Simulation summary

formula; space group; functional; result
AgAl3P2Se2; P-4m2; PET-OMat-S (machine-learned potential); incompressibility 64 GPa
Cu6Pb; R-3m; SG4; cell volume per atom 14 Å3/atom
Fe7Ga3; C2/m; r2SCAN+rVV10; formation enthalpy -0.1 eV per atom
FePt3; R-3m; PBEsol+DMFT; "maximum dynamically screened moment of a d shell in the paramagnetic state 2.756 μ_B; max. instantaneous d moment 2.939 μ_B"